First-principles data

## W₂Mo (Cmmm), (100) facet, 9.0 Å thick
GGA-PBE results
surface energy: 3.12 J m⁻²

## Li2SnF6 (P-31m), (10-10) surface, 8.7 Å film
r²SCAN+D3(BJ) results
electron affinity: 2.80 eV

## Cs2BrCl (R-3m), (11-20) surface, 10.0 Å film
LAK results
ionization potential (IP): 5.69 eV

## AlB₆N₇ (R3), C atom occupying a N lattice site (CN) (site 2 of 3), 1 of 28 replaced
rVV10 results
calculated largest energy gap near the Fermi level: 2.231 eV
calculated E_LUMO − E_HOMO: 1.092 eV

## Pb5Sb (R32), neutral Pb vacancy (next to 10 Pb and 2 Sb), 24-atom cell, Pb-rich
optB88-vdW results
remark: doubtful: it includes the strain energy of another functional's geometry
formation energy: 0.12 eV

## orthorhombic antimony triselenide (Pnma)
r²SCAN+D3(BJ) results
me*: 0.45 m_e
expt.: electron mass 2.2 m_e

## CaZn₂Sb₂ (P3̄m1), (112̄0) facet, 8.8 Å thick
GGA-PBEsol results
electron affinity: 3.29 eV

## ordered Hf₀.₅Ti₀.₅SSe (Pm)
PBE+D3(BJ) results
average spacing between adjacent layers: 5.824 Å

## Ru2GaAl (P4/mmm), (110) surface, 8.4 Å film
WC results
E_vac − EF: 4.74 eV

## cubic barium zirconate (Pm3̄m)
optB88-vdW results
K0: 157 GPa

## HfSnS4 (Imma), Al substituting for Sn, 1 in 4
r2SCAN meta-GGA results
remark: doubtful: it includes the strain energy of another functional's geometry
energy of substitution: -0.77 eV

## InGa2Al2Sb5 (Cm), neutral In-on-Al antisite (site 1 of 2), 30-atom cell, from the pure elements
PBEsol+D3(BJ) results
remark: doubtful: it includes the strain energy of another functional's geometry
formation energy: -0.12 eV

## BNbO4 (I41/amd)
GGA-PBEsol results
calculated E_gap: 2.55 eV

## ZrPtGe (F4̄3m)
HSE06 hybrid DFT results
calculated largest energy gap near the Fermi level: 1.628 eV
calculated E_LUMO − E_HOMO: 1.628 eV

## ScAl5N6 (Cm), Si substituting for N (site 5 of 6), 1 in 18
RPBE results
remark: doubtful: it includes the strain energy of another functional's geometry
energy of substitution: 6.47 eV

## low cristobalite (silica), (001) facet, 5.3 Å thick
DFT-LDA results
remark: doubtful: it includes the strain energy of another functional's geometry
surface energy: 2.14 J m⁻²
expt.: SiO2 (amorphous): mean surface energy 0.259 J/m² (296 K, heat of solution)

## In₄Al₂PAs₅ (Cm)
PW91 results
calculated E_gap: 0.42 eV

## Al₂SiO₅ (Pnnm), Ge atom occupying an Al lattice site (GeAl) (6-fold site), 1 of 8 replaced
SevenNet-0 (machine-learned potential) results
energy of substitution: 5.44 eV

## Mg6SnZnO8 (C2/m), Al substituting for Mg (site 1 of 3), 8.33% Al
GGA-PBE results
remark: doubtful: the moment doesn't fit the electron count, so bands are partly filled on this k-mesh
calculated largest energy gap near the Fermi level: 1.039 eV
calculated E_LUMO − E_HOMO: 0.000 eV

## Sc3Al2N5 (R-3m), Mg substituting for Al, 16.7% Mg
GGA-PBE results
unit-cell parameter a: 3.100 Å
c lattice constant: 37.69 Å
average bond length at the dopant site (6 nearest neighbors): 2.219 Å
ΔV/V (per-atom volumes): 1.376 %

## TaPbS₂ (P6₃/mmc), neutral vacant S site (VS), 32-atom supercell, referenced to the pure elements
GGA-PBEsol results
remark: doubtful
formation energy: 3.25 eV

## W2S3Se (P3m1), neutral Se-on-S antisite (site 2 of 3), 24-atom cell
HSE06@PBE results
calculated largest energy gap near the Fermi level: 1.301 eV
calculated E_LUMO − E_HOMO: 1.301 eV

## ordered W₀.₅Mo₀.₅Al₅ (P312), In atom occupying an Al lattice site (InAl) (site 5 of 5), 1 of 30 replaced
SevenNet-0 (machine-learned potential) results
energy of substitution: 1.07 eV

## ScInGa₂O₆ (P3̄m1), Cd atom occupying a Ga lattice site (CdGa), 1 of 6 replaced
GGA-PBEsol results
total magnetic moment per cell: 1 μB
maximum local spin moment: 0.208 μB